First-principles data

Within DFT-HSE06, trigonal CrMo3C2N2 [P3m1] is found to have a calculated band gap of 0.00 eV.
The (001) face of tetragonal Li2AuSn2 [I4_1/amd] (slab thickness = 14.7 Å) was studied in DFT-HSE06, where its calculated band gap equals 0.00 eV.
hexagonal SrPd2In [P6_3/mmc] was studied in DFT (LDA), where its calculated band gap equals 0.00 eV.
Within DFT-HSE06, the (100) face of tetragonal BaIrSnGe [P4/nmm] (slab thickness = 10.5 Å) is found to have a calculated band gap of 0.00 eV.
Within DFT-PBEsol, the (110) face of tetragonal ordered LaAs0.5Sb0.5 [P4/mmm] (slab thickness = 18.9 Å) is found to have a calculated band gap of 0.00 eV.
A (001) film of LaIrGe2 (about 9 Å thick, with Pt for the outermost Ir) was studied in DFT-PBEsol, where its calculated band gap equals 0.00 eV.
Within DFT-HSE06, tetragonal HfIn2 [I4_1/amd] is found to have a calculated band gap of 0.00 eV.
trigonal Ba2Zn2O2SeTe [P3m1] was studied in HISS+SOC, where its calculated band gap equals 1.95 eV.
Within DFT-HSE06, MgCuHfO4 [Imma] (remark: doubtful) is found to have a calculated band gap of 2.47 eV.
The (11-20) surface of Sc2In2S [R-3m] (3.5 Å film) was studied in DFT-r2SCAN, where its calculated band gap equals 0.00 eV.
The (110) face of tetragonal ordered W0.1Mo0.9 [P4/mmm] (slab thickness = 4.4 Å) was studied in DFT-HSE06, where its calculated band gap equals 0.00 eV.
Within N12-SX, the (100) surface of Na3LiWO5 [P-1] (10.4 Å film) is found to have a calculated band gap of 3.34 eV.